Simulation summary

[rev-vdW-DF2 with HSE06 band edges] GaAl3P4 (P-43m), Cu on Ga's site, an ordered alloy, with the pure elements as reservoirs (remark: not checked against measurements): formation energy with Fermi level in mid gap = 2.01 eV, most stable charge with Fermi level in mid gap = -1 e
[r2SCAN+rVV10] α-cristobalite SiO2(101) with a single-silanol density of 4.9 nm⁻², band of the O-H stretch of weakly hydrogen-bonded OH bonded to Si (the higher in wavenumber of 2 such; 2 modes per cell) at the reacting site before the step O-SiMe3* + HfCl4 → O-HfCl3* + SiMe3Cl (earlier: SiMe3(NMe2) binds at O-H and loses NMe2 as HNMe2), cell area 1.6 nm² (remark: such values missed their lab check in r2SCAN+rVV10; rough for a hydrogen-bonded group): anharmonic wavenumber (Morse estimate) = 3556 cm-1
[ωB97M-V//ωB97X-D3(BJ)] reactant complex of the gas-phase reaction Ir(Me-amd)(CO)2 + HI → IrH(Me-amd)I(CO)2 (oxidative addition), singlet; Me-amd: N,N'-dimethylacetamidinate (remark: not checked against measurements): enthalpy at 298 K relative to the separated reactants = -34.7 kJ/mol
[rev-vdW-DF2] pristine Mo(110) slab, band of the C-H stretch of CH3 bonded to Al and Mo (the higher in wavenumber of 2 such; one mode per cell) at the reacting site after the step AlMe3 → AlMe2* + Me*, cell area 1.1 nm² (remark: the product may have lower forms): mean length of the stretching bonds = 1.105 Å